Calculations on cleavage of SiH3Cl* into SiH2Cl* + H* on a CoSi2(111) slab terminated by Si and pre-covered by 1.8 PF3 per nm² (1.12 nm² cell) with r²SCAN+rVV10//rev-vdW-DF2 (remark: not checked against measurements) yield a Δ_rE for separately adsorbed species of -1.22 eV.

Calculations on the reaction Sc(N(CH3)2)2* → Sc(N(CH3)2)* + N(CH3)2* on Sc/Si-terminated ScSi(010) (axes c < a < b) with r²SCAN+rVV10//rev-vdW-DF2 (remark: this method puts whole depositions too far uphill) yield a Δ_rE for separately adsorbed species of 1.00 eV.

Calculations on the reaction O-H* + SiH2(NEt2)2 → O-SiH2(NEt2)* + HNEt2 (first ligand exchange) on bixbyite In2O3(111) ALD starting surface with 3.4 bridging hydroxyls (OH) per nm² (1.78 nm² cell) with rev-vdW-DF2//r²SCAN+rVV10 (remark: not checked against measurements) yield a reaction energy with both reactants and products at infinite separation of -0.90 eV, a reaction energy from separated reactants to separated products, best site found of -1.09 eV, a product-complex energy relative to the separated reactants (products adsorbed, not yet desorbed) of -1.14 eV and an energy required to desorb the gaseous product of 0.24 eV.

Calculations on the reaction AsH* → As* + H* (decomposition of an adsorbed fragment; the group's H moves to a surface Ge atom that is two bonds from its site) bridging the two atoms of one dimer (Ge and Ge) on (001)-(2×1) surface of Ge, clean away from the reaction site (2.56 nm² cell) with RPBE//r²SCAN+rVV10 (remark: not checked against measurements) yield a reaction energy (ΔE_rxn) of 0.47 eV.

Calculations on HCOOH* dissociation into HCOO* + H* on the Ru(0001) surface at an acac coverage of 2.5 nm⁻² (1.59 nm² cell, acac: acetylacetonate) with r²SCAN+rVV10//rev-vdW-DF2 (remark: not checked against measurements) yield a Δ_rE for separately adsorbed species of -1.37 eV.

With rev-vdW-DF2, we obtain for the reaction CH3CH2OH* + Cl* → CH3CH2O* + HCl* on Ir(111) precovered with 7.8 Cl per nm² (1.03 nm² cell) (remark: not checked against measurements; the layer rearranges into a higher form than its reference, and a lower one may exist; the search may have missed a lower arrangement of the layer) a Δ_rE for separately adsorbed species of 0.95 eV.

With RPBE//r²SCAN+rVV10, we obtain for the reaction C2H5* + H* → C2H6(g) (recombinative desorption) at two top atoms that face each other across a trough (Al-C2H5 and Sb-H) on otherwise clean AlSb(110) surface (1.61 nm² cell) (remark: not checked against measurements) a reaction energy ΔE_r to the isolated products of -1.06 eV, a reaction energy to the adsorbed products, before desorption of -0.88 eV and an energy required to desorb the gaseous product of -0.17 eV.

Calculations on the etch step (*C)3CH + Br(g) → (*C)3C• + HBr(g) (Br• taking H) on diamond(111) surface, 1 ML H (one per top C atom) (0.88 nm² cell) with r²SCAN+rVV10 (remark: not checked against measurements; without the halogen atom's spin-orbit coupling) yield an energy of the separated products relative to the separated reactants of 0.37 eV.

With r²SCAN+rVV10, we obtain for the etch step (*O)SiF3 + H2O(g) → *OH + SiF3(OH)(g) (H2O breaking the last Si-O back bond; once the site has reacted with 2 HF; the site also has a dative bond to *NH2) on amorphous Si2N2O surface with 1.7 NH2/nm², 3.4 OH/nm² and 3.4 NH/nm² (at the Si that starts bonded to F at 1.64, F at 1.64, F at 1.67, N at 1.74 and O at 1.77 Å, whose 1.77 Å bond breaks, 1.18 nm² cell) (remark: not checked against measurements; its edge-sharing tetrahedra may be unusually reactive; one patch of a glass that a learned potential made; one site of one small amorphous model; other bonds change too; the reference surface relaxed to a lower form; the surface is metastable, as it has a lower form) an E_rxn (non-interacting products minus non-interacting reactants) of 0.11 eV, an adsorbed product complex energy with respect to the isolated reactants of -0.65 eV and an E_des of the gaseous product of 0.75 eV.

With r²SCAN+rVV10//rev-vdW-DF2, we obtain for the reaction cyclo[CH2CHCHCHCHCH]* → C6H6* + H* on Pt(111) (remark: not checked against measurements) a Δ_rE for separately adsorbed species of -0.52 eV.

Calculations on the reaction O-H* + Ga(NEt2)3 → O-Ga(NEt2)2* + HNEt2 (first ligand exchange) on hydroxylated beta-Ga2O3 (010) surface with 5.8 terminal and 5.8 bridging OH groups per square nanometre (1.37 nm² cell) with r²SCAN+rVV10 (remark: not checked against measurements; other bonds change too) yield a reaction energy with both reactants and products at infinite separation of -0.01 eV and an energy required to desorb the gaseous product of 1.73 eV.

With r²SCAN+rVV10, we obtain for the reaction SiH3* → SiH2* + H* (decomposition of an adsorbed fragment; the group's H moves to a surface Si atom that is three or more bonds from its site) at the two atoms of one dimer (Si-SiH3 and Si-H) on otherwise adsorbate-free Si(001) 2×1 surface with one Ge atom in the subsurface directly under the adsorption site (2.36 nm² cell) (remark: not checked against measurements; a bare dimer is flat rather than buckled in some state) a reaction energy (ΔE_rxn) of 0.50 eV and an energy of reaction to the product, lowest-energy site found of -0.96 eV.

With optB88-vdW//rev-vdW-DF2, we obtain for the reaction Si3H8* → SiH3SiH2SiH2* + H* on Si-terminated tetragonal MoSi2(112) precovered with 2.4 (CH3)3CN per nm² (1.65 nm² cell) (remark: not checked against measurements) a Δ_rE for separately adsorbed species of -0.76 eV.

With r²SCAN+rVV10//rev-vdW-DF2, we obtain for the elementary step CH3NC(CH3)O* + * → CH3CNCH3* + O* on Cu(111) (remark: not checked against measurements) a Δ_rE for separately adsorbed species of 1.11 eV.

With rev-vdW-DF2, we obtain for the formation of 2 carbon adatoms from surface-bound C2 on the Si-terminated (110) facet of Mo5Si3 (remark: not checked against measurements) a Δ_rE for separately adsorbed species of 0.05 eV.

Calculations on the reaction SiH4(g) → SiH3* + H* (dissociative adsorption) at the two atoms of one dimer (bare As and bare As) on clean AlAs(001)-c(4×4)β surface (the dimer is the middle one of its block, 1.28 nm² cell) with r²SCAN+rVV10 (remark: not checked against measurements; other bonds change too) yield a ΔE_rxn (separated reactants → product) of 0.67 eV.